{"formula": "shorted metal-ferroelectric-metal structure of Pca2_1 Hf0.5Zr0.5O2(001) with Mo(110) as top and bottom electrodes", "case": "8 cation planes thick, ordered alloy, bcc Mo strained to fit the film, abrupt single-domain model, polarization counted from cubic fluorite, with Zn in place of all the outermost cations and 1 O removed for each outermost cation at its top interface, polarized away from the top interface", "xc": "r2SCAN+rVV10", "remark": "not checked against measurements", "through-thickness electric field in the film (positive along P, negative against it) [MV/cm]": -5.8}